With a mean-field microkinetic model on optB88-vdW//rev-vdW-DF2 (worse than guessing on published processes), we obtain for thermal-mode ALD Mo on Mo(321) (precursor: MoO2I2, co-reactant: H2O) (doses: 10 Pa for 2 s then 100 Pa for 10 s, with 5 s purges) (remark: this model missed its lab check; every site acts as a step edge in the model; saturation is unsure, as dense layers rebuild the surface; no growth of Mo, with solid MoO2 favoured; that may be false, as this functional puts deposition too far uphill) a net Mo atom uptake per ALD cycle at 100 °C of 0.00 atoms/nm², a net Mo atom uptake per ALD cycle at 200 °C of 0.00 atoms/nm² and a net Mo atom uptake per ALD cycle at 400 °C of 0.00 atoms/nm².

With a mean-field microkinetic model on rev-vdW-DF2 (worse than guessing on published processes), we obtain for thermal ALD of Mo3Si on Si-terminated Mo3Si(110) from Mo((CH3)3CN)2(N(CH3)2)2, then SiCl4, then H2 (doses: 10 Pa for 2 s then 100 Pa for 10 s then 100 Pa for 10 s, with 5 s purges) (remark: this model missed its lab check; growth from the precursor alone may be false; the model has no sink for the precursor's carbon, so any that stays limits growth; saturation is unsure, as dense layers rebuild the surface; unlimited, CVD-like growth from an endless supply of gas, off the film's composition, with solid C favoured; the precursor alone deposits more if its residues can form a compound) a net Mo atom uptake per ALD cycle at 400 °C of 100 atoms/nm² and a net Si atom uptake per ALD cycle at 400 °C of 2.0 atoms/nm².